First-principles data

Formula, Space group, System, Method, Remark, Result
Na5CuO2Te, P4/mmm, "As substituting for Te, 1 in 4", DFT-PBEsol, doubtful, largest spin moment on one atom 0.203 μB
Ta5Mn4Rh, "P4/mmm, no. 123", -, r2SCAN+rVV10, -, density of states within about 0.2 eV of the Fermi level 0.583 states/eV per atom
GeBi2Se4, "Cm, no. 8", -, rev-vdW-DF2, -, volume 27.3 Å³/atom
dittmarite-type KH2CoPO5, -, "Ge atom occupying a P lattice site, on 1 of 4 sublattice sites", DFT-HSE06, "doubtful: the run may have ended in a false, metastable or unconverged electronic or spin state", substitution energy 5.28 eV
La2Sc2Ge2N, I4/mmm, -, DFT-PBEsol, without LO-TO splitting, highest zone-center phonon frequency 453 cm-1
B27 titanium monosilicide, -, "(110)-oriented surface, film thickness 9.5 Å", DFT-r2SCAN, -, surface energy 1.90 J/m2
PbSnS2, "C2/m, no. 12", "(010)-oriented surface, film thickness 10.3 Å", HISS, -, ionization energy 4.34 eV
Ga3Al5PAs7, "Pm, no. 6", "neutral Ga interstitial, 32-atom supercell, referenced to the pure elements", OFR2, doubtful: it includes the strain energy of another functional's geometry, formation energy 3.03 eV
YbAl2Si2, "P-3m1, no. 164", "(11-20)-oriented surface, film thickness 8.3 Å", DFT-r2SCAN, doubtful, density of states within about 0.2 eV of the Fermi level 0.516 states/eV per atom
La4Bi2AsN2, "C2/m, no. 12", "(010)-oriented surface, film thickness 6.2 Å", DFT-r2SCAN, -, mean distance to the nearest neighbour 2.497 Å; distance between the film's outermost nuclei 4.570 Å; shortest distance between two atoms 2.066 Å
magnesium orthogermanate, "R-3, no. 148", -, DFT-r2SCAN, -, formation energy -2.51 eV/atom
Ca2Au2Mg3ZnGa2, "C2, no. 5", -, DFT-PBEsol, -, bulk modulus 59 GPa
CuZnBi, "F-43m, no. 216", "neutral vacancy on the Cu sublattice, 24-atom supercell, referenced to the pure elements", PET-OMat-S (machine-learned potential), -, formation energy -0.25 eV
RhPt3, "I4/mmm, no. 139", "(100)-oriented surface, film thickness 9.7 Å", DFT-PBEsol, -, density of states within about 0.2 eV of the Fermi level 1.810 states/eV per atom
CaAg2In, "Fm-3m, no. 225", "(110)-oriented surface, film thickness 9.8 Å", DFT-r2SCAN, -, surface energy 0.71 J/m2
CaYS2, P4/mmm, "(110) surface, 5.5 Å film", DFT (LDA), doubtful: it includes the strain energy of another functional's geometry, surface energy 0.76 J/m2
strontium dioxide, "Immm, no. 71", "(100)-oriented surface, film thickness 6.3 Å", HSE06+BSE, -, binding energy of the lowest direct exciton 1.929 eV; energy of the lowest bright exciton 2.437 eV
Ag2MnCr2S6, "C2/m, no. 12", "(010)-oriented surface, film thickness 10.2 Å", HLE16, -, electron affinity 6.44 eV
HfSnPt2Se8, "C2/m, no. 12", "neutral Hf-on-Pt antisite, 24-atom supercell, referenced to the pure elements", DFT-HSE06, doubtful: it includes the strain energy of another functional's geometry, formation energy -2.04 eV
La2Ir2O7, "Fd-3m, no. 227", "Cl atom occupying an O lattice site (next to 4 La), on 1 of 28 sublattice sites", HSEsol, -, density of states within about 0.4 eV of the Fermi level 0.274 states/eV per atom
CaLa2Pt2, "P4/mbm, no. 127", "(100)-oriented surface, film thickness 11.9 Å", TASK, -, density of states within about 0.2 eV of the Fermi level 0.765 states/eV per atom
CsRu2As2, "I4/mmm, no. 139", -, WC, -, density of states within about 0.2 eV of the Fermi level 0.685 states/eV per atom
Mg4SnSb, P4/mmm, "(101) surface, 11.8 Å film", DFT-HSE06, doubtful, density of states within about 0.2 eV of the Fermi level 0.444 states/eV per atom
Ca4Cu, "P-1, no. 2", "neutral B interstitial, Cu-rich case, periodic cell with 30 atoms", DFT (LDA), doubtful: it includes the strain energy of another functional's geometry, formation energy 0.77 eV